Computed values

| formula | case | functional | remark | Zn 2p core-level shift (CLS) from the mean Zn binding energy in the pristine film [eV] |
|---|---|---|---|---|
| amorphous InGaZnO_x (In/Ga/Zn molar ratio 1/3/2) | Zn atom (neighbours O at 1.98, 1.99, 2.01 and 2.18 Å; nearest metal Ga at 2.88 Å), non-defective cell, melt-quench realization 8 | LAK ΔSCF on r2SCAN geometries | not checked against measurements; a learned potential made the glass | 0.32 |
| In-Zn-O in the amorphous phase (In:Zn at. ratio 1:2) | Zn atom (with a share of the trapped electrons; neighbours O at 1.99, 2.00 and 2.02 Å; nearest metal Zn at 2.48 Å; 1.78 Å from the defect) at an O vacancy (charge 0; the missing O was bonded to 4 Zn; nearest metals Zn at 1.6 Å, Zn at 1.7 Å, Zn at 1.8 Å, Zn at 2.4 Å and Zn at 3.4 Å) | LAK ΔSCF on r2SCAN geometries | not checked against measurements; a learned potential made the glass | -0.10 |